{"compound": "B2 NiMn", "space_group": "Pm-3m", "system": "As substituting for Mn, 1 in 16", "method": "r2SCAN+rVV10", "density of electronic states g(E) within roughly 0.4 eV on either side of the Fermi level [states/eV per atom]": 0.539, "spin polarization near EF [%]": -43.84, "M_tot per cell [Bohr magnetons]": 72.14, "maximum local spin moment [Bohr magnetons]": 3.882}